First-principles data

1. Ca2Se4Zr (Pbam, no. 55): r²SCAN+rVV10 rms vibrational amplitude of Ca in the a direction at 298 K 0.106 Å, b-axis RMS displacement of Ca at 298 K 0.157 Å, rms thermal displacement of Ca atoms parallel to c at 298 K 0.093 Å, rms vibrational amplitude of Zr in the a direction at 298 K 0.136 Å, b-axis RMS displacement of Zr at 298 K 0.099 Å, rms thermal displacement of Zr atoms parallel to c at 298 K 0.130 Å
2. MnO8Ta2Zn2 (C2/c, no. 15): r²SCAN+U rms vibrational amplitude of Zn in the a direction at 298 K 0.107 Å, b-axis RMS displacement of Zn at 298 K 0.073 Å, rms thermal displacement of Zn atoms parallel to c at 298 K 0.079 Å, rms vibrational amplitude of Mn in the a direction at 298 K 0.082 Å, b-axis RMS displacement of Mn at 298 K 0.083 Å, rms thermal displacement of Mn atoms parallel to c at 298 K 0.078 Å
3. Dy2O3 (P-3m1): r²SCAN rms thermal displacement of Dy atoms parallel to c at 298 K 0.067 Å, √⟨u_⊥c²⟩ of Dy at 298 K 0.070 Å, rms thermal displacement of O atoms parallel to c at 298 K 0.084 Å, √⟨u_⊥c²⟩ of O at 298 K 0.085 Å
4. PdSrZn (Pnma, no. 62): r²SCAN rms vibrational amplitude of Sr in the a direction at 298 K 0.102 Å, b-axis RMS displacement of Sr at 298 K 0.108 Å, rms thermal displacement of Sr atoms parallel to c at 298 K 0.105 Å, rms vibrational amplitude of Pd in the a direction at 298 K 0.119 Å, b-axis RMS displacement of Pd at 298 K 0.105 Å, rms thermal displacement of Pd atoms parallel to c at 298 K 0.116 Å
5. Al14Mg3O24 (Cm, no. 8): r²SCAN rms vibrational amplitude of Mg in the a direction at 298 K 0.066 Å, b-axis RMS displacement of Mg at 298 K 0.063 Å, rms thermal displacement of Mg atoms parallel to c at 298 K 0.065 Å, rms vibrational amplitude of Al in the a direction at 298 K 0.059 Å, b-axis RMS displacement of Al at 298 K 0.056 Å, rms thermal displacement of Al atoms parallel to c at 298 K 0.059 Å
6. BaMg3N4Ti (Cm, no. 8): r²SCAN rms vibrational amplitude of Ba in the a direction at 298 K 0.084 Å, b-axis RMS displacement of Ba at 298 K 0.082 Å, rms thermal displacement of Ba atoms parallel to c at 298 K 0.084 Å, rms vibrational amplitude of Mg in the a direction at 298 K 0.075 Å, b-axis RMS displacement of Mg at 298 K 0.070 Å, rms thermal displacement of Mg atoms parallel to c at 298 K 0.076 Å
7. ordered Mg0.5Zn0.5TiO3 (R3, no. 146): r²SCAN rms thermal displacement of Mg atoms parallel to c at 298 K 0.073 Å, √⟨u_⊥c²⟩ of Mg at 298 K 0.073 Å, rms thermal displacement of Zn atoms parallel to c at 298 K 0.087 Å, √⟨u_⊥c²⟩ of Zn at 298 K 0.075 Å, rms thermal displacement of Ti atoms parallel to c at 298 K 0.064 Å, √⟨u_⊥c²⟩ of Ti at 298 K 0.064 Å
8. Ge2Ti (P6_222, no. 180): r²SCAN rms thermal displacement of Ti atoms parallel to c at 298 K 0.064 Å, √⟨u_⊥c²⟩ of Ti at 298 K 0.065 Å, rms thermal displacement of Ge atoms parallel to c at 298 K 0.070 Å, √⟨u_⊥c²⟩ of Ge at 298 K 0.078 Å
9. BiS2Sc4 (Cmcm, no. 63): r²SCAN rms vibrational amplitude of Sc in the a direction at 298 K 0.087 Å, b-axis RMS displacement of Sc at 298 K 0.091 Å, rms thermal displacement of Sc atoms parallel to c at 298 K 0.104 Å, rms vibrational amplitude of Bi in the a direction at 298 K 0.073 Å, b-axis RMS displacement of Bi at 298 K 0.091 Å, rms thermal displacement of Bi atoms parallel to c at 298 K 0.093 Å
10. AsSiTe3 (R-3, no. 148): r²SCAN+rVV10 rms thermal displacement of Si atoms parallel to c at 298 K 0.163 Å, √⟨u_⊥c²⟩ of Si at 298 K 0.112 Å, rms thermal displacement of As atoms parallel to c at 298 K 0.185 Å, √⟨u_⊥c²⟩ of As at 298 K 0.137 Å, rms thermal displacement of Te atoms parallel to c at 298 K 0.160 Å, √⟨u_⊥c²⟩ of Te at 298 K 0.118 Å
11. Zn2CrV3O8 (R-3): r²SCAN+U rms thermal displacement of Zn atoms parallel to c at 298 K 0.072 Å, √⟨u_⊥c²⟩ of Zn at 298 K 0.072 Å, rms thermal displacement of Cr atoms parallel to c at 298 K 0.057 Å, √⟨u_⊥c²⟩ of Cr at 298 K 0.060 Å, rms thermal displacement of V atoms parallel to c at 298 K 0.063 Å, √⟨u_⊥c²⟩ of V at 298 K 0.062 Å
12. H6K2MgRu (P-3m1, no. 164): r²SCAN rms thermal displacement of K atoms parallel to c at 298 K 0.173 Å, √⟨u_⊥c²⟩ of K at 298 K 0.140 Å, rms thermal displacement of Mg atoms parallel to c at 298 K 0.095 Å, √⟨u_⊥c²⟩ of Mg at 298 K 0.131 Å, rms thermal displacement of Ru atoms parallel to c at 298 K 0.091 Å, √⟨u_⊥c²⟩ of Ru at 298 K 0.111 Å
13. Ag2HgGeTe4 (I-4): r²SCAN+rVV10 rms thermal displacement of Te atoms parallel to c at 298 K 0.153 Å, √⟨u_⊥c²⟩ of Te at 298 K 0.147 Å
14. BiCaLaO6Sr (Pc, no. 7): r²SCAN rms vibrational amplitude of O in the a direction at 298 K 0.095 Å, b-axis RMS displacement of O at 298 K 0.094 Å, rms thermal displacement of O atoms parallel to c at 298 K 0.098 Å
15. NiPtO4 (Cmmm): r²SCAN+U rms vibrational amplitude of O in the a direction at 298 K 0.076 Å, b-axis RMS displacement of O at 298 K 0.081 Å, rms thermal displacement of O atoms parallel to c at 298 K 0.063 Å
16. CuMg4O5 (C2/m, no. 12): r²SCAN rms vibrational amplitude of O in the a direction at 298 K 0.066 Å, b-axis RMS displacement of O at 298 K 0.065 Å, rms thermal displacement of O atoms parallel to c at 298 K 0.068 Å
17. As6O24SrTi4 (R-3, no. 148): r²SCAN rms thermal displacement of Sr atoms parallel to c at 298 K 0.069 Å, √⟨u_⊥c²⟩ of Sr at 298 K 0.202 Å, rms thermal displacement of Ti atoms parallel to c at 298 K 0.070 Å, √⟨u_⊥c²⟩ of Ti at 298 K 0.078 Å, rms thermal displacement of As atoms parallel to c at 298 K 0.079 Å, √⟨u_⊥c²⟩ of As at 298 K 0.075 Å
18. BBrN2Sr2 (R-3m, no. 166): r²SCAN rms thermal displacement of Sr atoms parallel to c at 298 K 0.118 Å, √⟨u_⊥c²⟩ of Sr at 298 K 0.101 Å, rms thermal displacement of B atoms parallel to c at 298 K 0.107 Å, √⟨u_⊥c²⟩ of B at 298 K 0.102 Å, rms thermal displacement of N atoms parallel to c at 298 K 0.107 Å, √⟨u_⊥c²⟩ of N at 298 K 0.117 Å
19. Ca2O8Sn3 (C2/m, no. 12): r²SCAN rms vibrational amplitude of O in the a direction at 298 K 0.080 Å, b-axis RMS displacement of O at 298 K 0.078 Å, rms thermal displacement of O atoms parallel to c at 298 K 0.080 Å
20. ordered W0.25Mo0.75 (R-3m, no. 166): r²SCAN rms thermal displacement of W atoms parallel to c at 298 K 0.048 Å, √⟨u_⊥c²⟩ of W at 298 K 0.049 Å, rms thermal displacement of Mo atoms parallel to c at 298 K 0.051 Å, √⟨u_⊥c²⟩ of Mo at 298 K 0.051 Å
21. Au2CuF8 (P2_1/c, no. 14): r²SCAN rms vibrational amplitude of Cu in the a direction at 298 K 0.096 Å, b-axis RMS displacement of Cu at 298 K 0.100 Å, rms thermal displacement of Cu atoms parallel to c at 298 K 0.124 Å, rms vibrational amplitude of Au in the a direction at 298 K 0.105 Å, b-axis RMS displacement of Au at 298 K 0.100 Å, rms thermal displacement of Au atoms parallel to c at 298 K 0.117 Å
22. Mg3MoN4 (Pmn2_1, no. 31): r²SCAN rms vibrational amplitude of N in the a direction at 298 K 0.072 Å, b-axis RMS displacement of N at 298 K 0.073 Å, rms thermal displacement of N atoms parallel to c at 298 K 0.080 Å
23. Bi2Se5Sr2 (P-3m1, no. 164): r²SCAN+rVV10 rms thermal displacement of Sr atoms parallel to c at 298 K 0.103 Å, √⟨u_⊥c²⟩ of Sr at 298 K 0.093 Å, rms thermal displacement of Bi atoms parallel to c at 298 K 0.123 Å, √⟨u_⊥c²⟩ of Bi at 298 K 0.111 Å, rms thermal displacement of Se atoms parallel to c at 298 K 0.107 Å, √⟨u_⊥c²⟩ of Se at 298 K 0.099 Å
24. C2H6NiO6 (P2_1/c, no. 14): r²SCAN+U+rVV10 rms vibrational amplitude of Ni in the a direction at 298 K 0.099 Å, b-axis RMS displacement of Ni at 298 K 0.105 Å, rms thermal displacement of Ni atoms parallel to c at 298 K 0.100 Å, rms vibrational amplitude of H in the a direction at 298 K 0.177 Å, b-axis RMS displacement of H at 298 K 0.202 Å, rms thermal displacement of H atoms parallel to c at 298 K 0.207 Å
25. Sc2CoSi2 (C2/m): r²SCAN rms vibrational amplitude of Si in the a direction at 298 K 0.074 Å, b-axis RMS displacement of Si at 298 K 0.066 Å, rms thermal displacement of Si atoms parallel to c at 298 K 0.069 Å
26. Ca5F22Zr3 (P2_12_12, no. 18): r²SCAN rms vibrational amplitude of Ca in the a direction at 298 K 0.091 Å, b-axis RMS displacement of Ca at 298 K 0.087 Å, rms thermal displacement of Ca atoms parallel to c at 298 K 0.096 Å, rms vibrational amplitude of Zr in the a direction at 298 K 0.064 Å, b-axis RMS displacement of Zr at 298 K 0.068 Å, rms thermal displacement of Zr atoms parallel to c at 298 K 0.070 Å
27. scheelite-type HfO4Si: r²SCAN rms thermal displacement of Hf atoms parallel to c at 298 K 0.049 Å, √⟨u_⊥c²⟩ of Hf at 298 K 0.050 Å, rms thermal displacement of Si atoms parallel to c at 298 K 0.057 Å, √⟨u_⊥c²⟩ of Si at 298 K 0.049 Å, rms thermal displacement of O atoms parallel to c at 298 K 0.065 Å, √⟨u_⊥c²⟩ of O at 298 K 0.063 Å
28. manganoblödite (Na2Mn(SO4)2·4H2O): r²SCAN+U rms vibrational amplitude of H in the a direction at 298 K 0.178 Å, b-axis RMS displacement of H at 298 K 0.184 Å, rms thermal displacement of H atoms parallel to c at 298 K 0.175 Å, rms vibrational amplitude of S in the a direction at 298 K 0.098 Å, b-axis RMS displacement of S at 298 K 0.105 Å, rms thermal displacement of S atoms parallel to c at 298 K 0.101 Å
29. CaO3S (P2_1/c, no. 14): r²SCAN rms vibrational amplitude of O in the a direction at 298 K 0.112 Å, b-axis RMS displacement of O at 298 K 0.097 Å, rms thermal displacement of O atoms parallel to c at 298 K 0.103 Å
30. Na2O4Pd3 (Immm, no. 71): r²SCAN rms vibrational amplitude of Na in the a direction at 298 K 0.092 Å, b-axis RMS displacement of Na at 298 K 0.102 Å, rms thermal displacement of Na atoms parallel to c at 298 K 0.110 Å, rms vibrational amplitude of Pd in the a direction at 298 K 0.063 Å, b-axis RMS displacement of Pd at 298 K 0.063 Å, rms thermal displacement of Pd atoms parallel to c at 298 K 0.080 Å
31. Cl4I2TeTl2 (I4/m, no. 87): r²SCAN+rVV10 rms thermal displacement of Tl atoms parallel to c at 298 K 0.268 Å, √⟨u_⊥c²⟩ of Tl at 298 K 0.206 Å, rms thermal displacement of Te atoms parallel to c at 298 K 0.126 Å, √⟨u_⊥c²⟩ of Te at 298 K 0.146 Å, rms thermal displacement of I atoms parallel to c at 298 K 0.130 Å, √⟨u_⊥c²⟩ of I at 298 K 0.186 Å
32. CuF7KZr (Cmcm, no. 63): r²SCAN rms vibrational amplitude of Zr in the a direction at 298 K 0.095 Å, b-axis RMS displacement of Zr at 298 K 0.077 Å, rms thermal displacement of Zr atoms parallel to c at 298 K 0.082 Å, rms vibrational amplitude of F in the a direction at 298 K 0.140 Å, b-axis RMS displacement of F at 298 K 0.131 Å, rms thermal displacement of F atoms parallel to c at 298 K 0.114 Å